evGW0@r²SCAN predicts that CMgN2 (No. 166) (-1% uniaxial strain along [0001]) has a theoretical smallest direct gap of 6.915 eV.

r²SCAN+rVV10 gives O2PbZn (No. 99) a theoretical band gap of 0.7 eV.

TASK predicts that ScMn6Al2Ge4 (P-6m2) (spins ferromagnetic) has a density of states within about 0.4 eV of the Fermi level of 0.518 states/eV per atom, a spin polarisation near the Fermi level of -39.09 % and a largest spin moment on one atom of 2.760 μB.

r²SCAN predicts that AsIn3PSb (No. 6) has a reflectance at 589 nm of 38.79 %, a refractive index at 589 nm of 4.002, a refractive index at 193 nm of 1.048 and an extinction coefficient at 193 nm of 2.329.

HSE predicts that Ba2BrGaO3 (No. 129) (at 9 GPa) has a mean electron effective mass of 0.41 m_e.

GGA-PBEsol gives Hf3N6SbTa2 (No. 156) a density of states within about 0.4 eV of the Fermi level of 0.194 states/eV per atom.

HSE06+D3(BJ) gives C6F4S4 (No. 14) (remark: without LO-TO splitting) a highest zone-center phonon frequency of 1773 cm-1.

optB88-vdW predicts that Cu7Fe (No. 139) has a net magnetic moment of 0.0 μB/atom.

HSE predicts that GaHg2RbTe4 (No. 23) has a formation energy of -0.5 eV/atom.

rigid-ion Morse (force field) gives MgSc2SnO6 (P-6m2) (remark: without LO-TO splitting) a highest zone-center phonon frequency of 752 cm-1.

optB88-vdW predicts that Br2Hg (No. 36) (at 3 GPa) has a lowest optical phonon at the zone centre (negative if imaginary) of 32.09 cm⁻¹.

r²SCAN gives Al2AsGa2N3 (No. 156) (-2.4% uniaxial strain along [0001]) a mean transverse strain of 0.680 %.

SevenNet-0 (machine-learned potential) predicts that FeGaSi2 (No. 63) has a volume of 13 Å³/atom.

DD-RSH-CAM gives C6H10Cl4N4Pt (No. 2) (at 1.5 GPa) a theoretical smallest direct gap of 6.257 eV.

HSE gives CGaNbZr (No. 156) a density of states within about 0.4 eV of the Fermi level of 0.262 states/eV per atom.

AM05 predicts that In2Ni3As (R-3m) (on the lattice of Mg2Ni3As) has a density of states within about 0.2 eV of the Fermi level of 0.497 states/eV per atom.

r²SCAN gives Ge4Ni3PtRh4 (No. 215) (at 3 GPa) a volume of 15 Å³/atom.

r²SCAN+D3(BJ) gives C7H6FN3O4S2 (P1) (+2.4% biaxial strain in the (001) plane) (remark: doubtful) a hole mass (harmonic mean over directions) of 7.217 m_e.

r²SCAN predicts that MoFe2B4 (Immm) (-2% biaxial strain in the (001) plane) has a density of states within about 0.2 eV of the Fermi level of 0.432 states/eV per atom, a spin polarisation near the Fermi level of -35.41 %, a largest spin moment on one atom of 1.325 μB, an energy relative to the unstrained cell of 13.35 meV/atom and a mean in-plane stress, positive in tension of -13.26 GPa.

r²SCAN+rVV10 predicts that ReSn2S2Se4 (P3m1) has a formation energy of -0.1 eV/atom.

GGA-PBEsol predicts that BaCrF6 (No. 225) has an elastic constant C44 of 4.84 GPa, a largest spin moment on one atom of 1.685 μB and a Poisson's ratio (Hill average) of 0.348.

HSE gives BaF6Os (No. 166) (at 5 GPa) a volume of 14 Å³/atom.

r²SCAN+D3(BJ) gives C18H16N2O4 (P-1) (at 3 GPa) (remark: doubtful) a hole mass (harmonic mean over directions) of 3.666 m_e.

LAK predicts that AlPd3 (No. 221) (on the lattice of Pd3Sn) has a theoretical band gap of 0.0 eV.